First-principles data

[r²SCAN] Ba2PdH (#123): formation energy = -0.46 eV atom⁻¹
[r²SCAN] TiCo2Ni (P4/mmm): ρ = 8.06 g/cc, energy of cohesion = 4.97 eV atom⁻¹, N(EF) = 0.532 per eV per atom
[PBE] TiC gate on 2.2 nm HfO2 with a 0.5 nm SiO2 interfacial layer (1 C + 2 N in the O plane, 1 atom(s) missing from the 2nd plane): threshold gate voltage = -0.245 V, log₁₀ of the leakage current density through the gate stack = -2.09 A/cm², channel sheet charge density = 17.1 10¹²/cm², effective WF = 3.96 eV, work of separation = 7.34 J/m^2
[PBE] Li2BaLaGe3 (#63): formation energy = -0.59 eV atom⁻¹
[r²SCAN] NaMg4V3O12 (I-42d): magnetization M = 0.00 μ_B/atom
[r2SCAN+rVV10] Mg2AlTeI5 (#8): ρ = 3.87 g/cc, energy above the lowest-energy combination of other phases = 108 meV/atom, energy of cohesion = 2.81 eV atom⁻¹
[r²SCAN] half-Heusler VNiSb: formation energy = -0.22 eV atom⁻¹
[r2SCAN+rVV10] beta-Cu2HgI4: magnetization M = 0.00 μ_B/atom
[r²SCAN] Y3O4Br (#63): calculated smallest direct gap = 4.97 eV
[r²SCAN] BaSbO3 (#225): ρ = 6.68 g/cc, energy above the lowest-energy combination of other phases = 70 meV/atom, energy of cohesion = 4.82 eV atom⁻¹
[r²SCAN] delafossite AgAlO2 (#166): high-frequency dielectric constant ε∞ (r2SCAN) = 5.32
[r2SCAN+rVV10] Ta7Mo2In (#63): volume = 18.0 Å^3/atom
[r²SCAN] A15 Mo3Ge, (100) face: E_surf = 2.48 J/m^2
[r²SCAN] RbTlTa2O6 (#74): ρ = 8.16 g/cc, energy above the lowest-energy combination of other phases = 6 meV/atom, energy of cohesion = 6.24 eV atom⁻¹
[HSE06] BiHgO2Cl (C2/c): calculated energy gap = 3.00 eV
[r2SCAN+rVV10] CdZn4Cl10 (R-3m): magnetization M = 0.00 μ_B/atom